First-principles data

IrCoSi2 (space group P21) was studied in DFT (PBE) (remark: doubtful: it includes the strain energy of another functional's geometry), where its ΔH$_{f}$ equals -0.54 eV per atom. A neutral vacancy on the Ca sublattice in CCaFKO$_{3}$ (space group P-6m2, No. 187) (28-atom cell, from the pure elements) was studied in MACE-MPA-0 (machine-learned potential), where its formation energy equals 9.30 eV.